DFT results

bulk GaF3 (space group R-3c), etch reaction GaF3(s) + 3 NH3(g) → Ga(NH2)3(g) + 3 HF(g) by HSE06-D3(BJ)//r2SCAN+rVV10 (remark: only r2SCAN+rVV10 has a lab check's verdict) => energy change of the overall reaction per etched atom 3.78 eV
HfF₄ bulk phase (space group C2/c), etch reaction HfF4(s) + 3 Hacnac(g) → HfF(acnac)3(g) + 3 HF(g) (acnac = 4-iminopent-2-en-2-olate) by HSE06-D3(BJ)//r2SCAN+rVV10 (remark: only r2SCAN+rVV10 has a lab check's verdict) => energy change of the overall reaction per etched atom 2.64 eV
β-phase ZrF₄(1̄11), reaction Zr* + 4 F* + 2 SiI4(g) → Zr vacancy + ZrF2I2(g) + 2 SiFI3(g) at a top Zr atom (originally bonded to 6 F), 1.80 nm² cell by HSE06-D3(BJ)//r2SCAN+rVV10 (remark: r2SCAN+rVV10 missed its lab check on which materials etch) => energy change of the overall reaction per etched atom 2.12 eV
ScF₃(100) (5-fold-coordinated site), reaction Sc* + 3 F* + 3 C2H6(g) → Sc vacancy + Sc(C2H5)3(g) + 3 HF(g) at a top Sc atom (originally bonded to 5 F), 1.62 nm² cell by r2SCAN+rVV10 (remark: this method missed its lab check on which materials etch; includes a rearrangement of the surface; the vacancy's form may be peculiar to r2SCAN+rVV10) => energy change of the overall reaction per etched atom 13.40 eV
fluorinated monoclinic ZrO2(-111), with 18.0 F per nm², reaction Zr* + 4 F* + 3 CH3COOH(g) → Zr vacancy + ZrF(CH3COO)3(g) + 3 HF(g) at a top Zr atom (originally bonded to 6 F; already out on the surface, 6.4 Å from its lattice site), in a rebuilt form of the surface, 1.33 nm² cell by r2SCAN+rVV10 (remark: this method missed its lab check on which materials etch; the surface has many rebuilt forms, and lower ones may exist; the surface is metastable, as it has a lower form) => energy change of the overall reaction per etched atom 2.74 eV
(001) surface of SnF₄, reaction Sn* + 4 F* + 2 Hdmae(g) → Sn vacancy + SnF2(dmae)2(g) + 2 HF(g) (dmae = 2-dimethylaminoethoxide) at a top Sn atom (originally bonded to 6 F), 1.65 nm² cell by rev-vdW-DF2//r2SCAN+rVV10 (remark: r2SCAN+rVV10 missed its lab check on which materials etch) => energy change of the overall reaction per etched atom 2.13 eV
(111) surface of CaF₂, reaction Ca* + 2 F* + CO(g) → Ca vacancy + CaF2(CO)(g) at a top Ca atom (originally bonded to 7 F), 1.52 nm² cell by HSE06-D3(BJ)//r2SCAN+rVV10 (remark: not checked against measurements) => energy change of the overall reaction per etched atom 6.11 eV
fluorinated α-Al2O3(0001), with 10.2 F per nm², reaction Al* + 3 F* + 2 N2H4(g) → Al vacancy + AlF3(N2H4)2(g) at a top Al atom (originally bonded to 3 F and 3 O), in a rebuilt form of the surface, 1.37 nm² cell by rev-vdW-DF2//r2SCAN+rVV10 (remark: not checked against measurements; the surface has many rebuilt forms, and lower ones may exist) => energy change of the overall reaction per etched atom 1.39 eV
LaF₃ bulk phase (space group P-3c1), etch reaction LaF3(s) + 3 CH3SH(g) → La(SCH3)3(g) + 3 HF(g) by RPBE//r2SCAN+rVV10 (remark: only r2SCAN+rVV10 has a lab check's verdict) => energy change of the overall reaction per etched atom 5.38 eV
F-covered bixbyite Y₂O₃(111) with 3.1 F atoms per nm², reaction Y* + 3 F* + 2 CO(g) → Y vacancy + YF3(CO)2(g) at a top Y atom (originally bonded to 3 O and 3 F), 1.94 nm² cell by ωB97M-V//r2SCAN+rVV10 (remark: not checked against measurements) => energy change of the overall reaction per etched atom 8.08 eV
clean (100) surface of MgO, reaction Mg* + 2 HCl(g) + THF(g) → Mg vacancy holding 2 H + MgCl2(THF)(g) at a top Mg atom (originally bonded to 5 O), 1.41 nm² cell by ωB97M-V//r2SCAN+rVV10 (remark: not checked against measurements) => energy change of the overall reaction per etched atom -0.25 eV
LaCl₃ bulk phase (space group P63/m), etch reaction LaCl3(s) + CH3OH(g) → LaCl2(OCH3)(g) + HCl(g) by RPBE//r2SCAN+rVV10 (remark: only r2SCAN+rVV10 has a lab check's verdict) => energy change of the overall reaction per etched atom 1.90 eV
(110) surface of NiF₂, reaction Ni* + 2 F* + NH3(g) → Ni vacancy + NiF2(NH3)(g) at a top Ni atom (originally bonded to 5 F), 1.20 nm² cell by HSE06-D3(BJ)//r2SCAN+rVV10 (remark: not checked against measurements) => energy change of the overall reaction per etched atom 3.89 eV
(101̄4) surface of MnCl₂, reaction Mn* + 2 Cl* + 2 THF(g) → Mn vacancy + MnCl2(THF)2(g) at a top Mn atom (originally bonded to 5 Cl), 1.58 nm² cell by ωB97M-V//r2SCAN+rVV10 (remark: not checked against measurements) => energy change of the overall reaction per etched atom 1.06 eV
TiO₂ bulk phase (space group I41/amd), etch reaction TiO2(s) + 4 CH3COOH(g) → Ti(CH3COO)4(g) + 2 H2O(g) by HSE06-D3(BJ)//r2SCAN+rVV10 (remark: only r2SCAN+rVV10 has a lab check's verdict; the last uptake includes an O atom's return to its site) => energy change of the overall reaction per etched atom 0.92 eV
clean (111) surface of Cu₂O, reaction Cu* + HCl(g) + 2 CO(g) → Cu vacancy holding 1 H + CuCl(CO)2(g) at a top Cu atom (originally bonded to 1 O), 1.24 nm² cell by rev-vdW-DF2//r2SCAN+rVV10 (remark: not checked against measurements; its electronic state is in doubt) => energy change of the overall reaction per etched atom -1.16 eV